Computed values

We ran RPBE on Co₂Si in Pnma (FM spin arrangement) (remark: doubtful: it includes the strain energy of another functional's geometry) and found that its formation energy per atom is -0.4 eV atom⁻¹. In the lab, Co2Si (Pnma) shows a formation enthalpy of -27.6 kcal/mol (298 K, listed as formation energy).
We ran r²SCAN on ordered CdS₀.₂₅Se₀.₅Te₀.₂₅ in P3m1 (+0.5% (0001) biaxial strain) and found that its unit-cell parameter a is 4.394 Å, its c-axis length is 14.20 Å, its density is 5.366 g/cc, its nearest-neighbor distance averaged over all atoms is 2.646 Å, its shortest Te nearest-neighbour distance is 2.776 Å and its maximum distance from Te to its first-shell neighbors is 2.840 Å.
We ran r²SCAN on Ge6S5Se in P2/m and found that its cell volume per atom is 20 Å³ per atom.
We ran HSE06 on ordered W₀.₅Mo₀.₅O₃ in Cmmm and found that its calculated direct band gap is 1.196 eV.